According to PBE0-D3(BJ)/SMD//B3LYP-D4, aqueous Si–Si hydrolysis of the silicon model cluster Si(OH)3–SiH2OH (model with 3 extra explicit waters, reacting associatively in pure water) (remark: this method missed its lab check; in ωB97M-V/SMD it lies below a neighboring minimum, so is no barrier from that side) has a Gibbs energy of the first transition state relative to the separated reactants (Si-O forms and 2 H transfers, 25 °C) of 75.8 kJ/mol and a Gibbs energy of the second transition state relative to the separated reactants (H transfer, 25 °C) of 78.6 kJ/mol.

At the r2SCAN-D4/SMD//B3LYP-D4 level, the aqueous oxidation of the Si-Ge bond of Si(GeH3)2F-GeH3 (a cluster model of SiGe) by H2O2 (3 further explicit waters, etchant at 1 mol/L, multistep oxidation) (remark: this method missed its lab check; in ωB97M-V/SMD it lies below a neighboring minimum, so is no barrier from that side) shows a Gibbs energy of the first transition state relative to the separated reactants (Si-O forms and H transfer, 25 °C) of 38.4 kJ/mol.

At the ωB97M-V/C-PCM//B3LYP-D4 level, the neutral hydrolysis of the Ge–H bond of SiGe in aqueous media (cluster model: Ge(SiH3)(OH)2–H) (model with 3 extra explicit waters, reacting associatively in pure water) (remark: this method missed its lab check; in ωB97M-V/SMD it lies below a neighboring minimum, so is no barrier from that side) shows a Gibbs energy of the first transition state relative to the separated reactants (Ge-O forms and 2 H transfers, 25 °C) of 95.7 kJ/mol.

At the LC-ωPBE-D3(BJ)/SMD//B3LYP-D4 level, the Si–N bond-breaking reaction between HF2⁻ and a cluster mimicking silicon nitride (SiF3-N(SiH3)2) under aqueous conditions (extra explicit waters: 3, etchant: 1 M, mechanism: associative) (remark: this method missed its lab check; in ωB97M-V/SMD it lies below a neighboring minimum, so is no barrier from that side) shows a Gibbs energy of the first transition state relative to the separated reactants (Si-F forms and H transfer, 25 °C) of 30.8 kJ/mol.